Simulation summary

DFT-PBEsol run on Al2O3 in R-3, neutral Al vacancy (site 1 of 3), 70-atom cell finished: mean outward shift of the defect site's first shell of neighbours = 0.149 Å, largest shift of a host atom = 0.156 Å
DFT-PBE run on hexagonal Rb-Bi compound Rb3Bi in P63/mmc, V_Bi×, 24 atoms per supercell finished: mean outward shift of the defect site's first shell of neighbours = 0.142 Å, largest shift of a host atom = 0.430 Å
rVV10 run on NbWSe4 in P-6m2, neutral Nb vacancy, 24-atom cell finished: mean outward shift of the defect site's first shell of neighbours = 0.022 Å, largest shift of a host atom = 0.079 Å
DFT-PBE run on tetragonal strontium ruthenium niobium oxide Sr2RuNbO6 in I4/m, V_Sr×, 30 atoms per supercell finished: mean outward shift of the defect site's first shell of neighbours = 0.038 Å, largest shift of a host atom = 0.267 Å